Simulation summary

We ran PW6B95-D3(BJ)//ωB97X-D3(BJ) on Al(N(CH3)2)3(g) + CH3SH(g) → Al(N(CH3)2)2(CH3S)(g) + HN(CH3)2(g) (remark: the same calculation in ωB97M-V missed its lab check on activation energies) and found that its ΔH‡(298 K) relative to separated reactants on the singlet surface is -17.1 kJ/mol.
When the formation of Si(OCH2)(OCH3)3 and OH from Si(OCH3)4 and a free O atom via gas-phase abstraction is calculated with ωB97M-V//ωB97X-D3(BJ) (remark: this method missed its lab check on activation energies), the ΔH‡(298 K) relative to separated reactants on the triplet surface is 3.4 kJ/mol.
We ran r²SCAN-D4//ωB97X-D3(BJ) on the gas-phase ligand exchange Pt(MeCp)(CH3)3 + SiH(CH3)3 → PtH(MeCp)(CH3)2 + Si(CH3)4 (remark: not checked against measurements; part of the path wasn't followed, so the barrier may be higher; a far lower saddle may exist) and found that its ΔH‡(298 K) relative to separated reactants on the singlet surface is 159.8 kJ/mol.
We ran r²SCAN-D4//ωB97X-D3(BJ) on the gas-phase reaction SnCl4 + CH3SH → Sn(CH3S)Cl3 + HCl (remark: the same calculation in ωB97M-V missed its lab check on activation energies) and found that its ΔH‡(298 K) relative to separated reactants on the singlet surface is 28.1 kJ/mol.
When the gas-phase protolysis Ni(CH2CHCH2)Cp + CH3CH2OH → Ni(CH3CH2O)Cp + CH3CHCH2 is calculated with PBE0-D3(BJ)//ωB97X-D3(BJ) (remark: the same calculation in ωB97M-V missed its lab check on activation energies; spin-contaminated), the ΔH‡(298 K) relative to separated reactants on the singlet surface is 58.8 kJ/mol.
We ran r²SCAN-D4//ωB97X-D3(BJ) on the gas-phase reaction Pt(NH2)3F3 + NH3 → Pt(NH2)4F2 + HF (remark: the same calculation in ωB97M-V missed its lab check on activation energies; spin-contaminated; part of the path wasn't followed, so the barrier may be higher) and found that its ΔH‡(298 K) relative to separated reactants on the singlet surface is 48.0 kJ/mol.
When the gas-phase silylation MoH2Cp2 + Si2Cl6 → MoH(SiCl3)Cp2 + SiHCl3 is calculated with ωB97M-V//ωB97X-D3(BJ) (remark: not checked against measurements; part of the path wasn't followed, so the barrier may be higher), the ΔH‡(298 K) relative to separated reactants on the singlet surface is 80.3 kJ/mol.
We ran r²SCAN-D4//ωB97X-D3(BJ) on the exchange reaction PtCl2(CO)2(g) + SiF4(g) → PtClF(CO)2(g) + SiClF3(g) (remark: not checked against measurements) and found that its ΔH‡(298 K) relative to separated reactants on the singlet surface is 124.0 kJ/mol.